Computed values

crystal; space group; case; theory; density of states within about 0.4 eV of the Fermi level [states/eV per atom]
AlInS₂; I4/mcm; neutral V_S defect, 32-atom cell; DFT-LDA; 0.149
CaPd4Au8; C2/m; -; r²SCAN; 0.366
LaYRu4; F-43m; -; HSE; 0.670
GaIr₃Sc₂; P3̄m1; -; optB88-vdW; 0.230